Computed values

[r2SCAN] chalcopyrite In₀.₅Ga₀.₅P, P 2p core level, reference: CoP, in space group 62: E_B measured from E_VBM = 127.77 eV, ΔBE = -1.73 eV, initial-state contribution to the binding energy shift = -2.11 eV, final-state part of the XPS binding energy shift = 0.38 eV
[HSE06] trirutile zinc tantalate, Zn 2p3/2 core level: E_B measured from E_VBM = 1016.21 eV